First-principles data

GaTaO4 in Pbcn by r2SCAN -> E_hull 18 meV per atom, cohesive energy per atom 6.36 eV per atom, density 8.26 g/cm^3, formation energy with SOC -2.667 eV per atom